DFT results

rev-vdW-DF2//r²SCAN+rVV10 run on fluorinated (-111) facet of m-ZrO₂ carrying 18.0 F per square nanometre, reaction Zr(acac)2* + F* + Sn(acac)2(g) → Zr(acac)3* + SnF(acac)(g) at a top Zr atom (originally bonded to 6 F; already out on the surface, 6.4 Å from its lattice site), reconstructed surface, 1.33 nm² cell (remark: not checked against measurements; crowded by its periodic images; the surface has many rebuilt forms, and lower ones may exist; the surface is metastable, as it has a lower form) finished: reaction energy for uptake of the ligand = -0.19 eV
rev-vdW-DF2//r²SCAN+rVV10 run on five-coordinate site of α-AlF₃(01-12), reaction Al* + F* + H2O(g) → Al(OH)* + HF(g) at a top Al atom (originally bonded to 5 F), 1.92 nm² supercell (remark: not checked against measurements) finished: reaction energy for uptake of the ligand = 0.04 eV
r²SCAN+rVV10 run on amorphous ZrF4, reaction Zr(acac)2* + F* + Sn(acac)2(g) → Zr(acac)3* + SnF(acac)(g) at a top Zr atom (originally bonded to 6 F), 1.39 nm² cell (remark: not checked against measurements; a state may be metastable; crowded by its periodic images; one site of one small amorphous model) finished: reaction energy for uptake of the ligand = 0.55 eV
HSE06-D3(BJ)//r²SCAN+rVV10 run on β-ZrF₄(100) with one added ZrF₄ unit, reaction Zr(OCH3)* + F* + CH3OH(g) → Zr(OCH3)2* + HF(g) at the added Zr atom (originally bonded to 6 F), 1.54 nm² supercell (remark: not checked against measurements; a state may be metastable) finished: reaction energy for uptake of the ligand = 0.07 eV
HSE06-D3(BJ)//r²SCAN+rVV10 run on six-coordinated surface site of GaF₃(01-12), reaction GaBr* + F* + HBr(g) → GaBr2* + HF(g) at a top Ga atom (originally bonded to 6 F), 2.01 nm² supercell (remark: not checked against measurements; a state may be metastable) finished: reaction energy for uptake of the ligand = -0.09 eV
rev-vdW-DF2//r²SCAN+rVV10 run on GaN(0001), with three Cl for every four top Ga atoms, reaction Ga(Me2amd)* + Cl* + H(Me2amd)(g) → Ga(Me2amd)2* + HCl(g) (Me2amd = N,N'-dimethylacetamidinate) at a top Ga atom (originally bonded to 3 N and 2 Cl), 1.05 nm² cell (remark: not checked against measurements; a state may be metastable; the polar slab has an unscreened field) finished: reaction energy for uptake of the ligand = 2.72 eV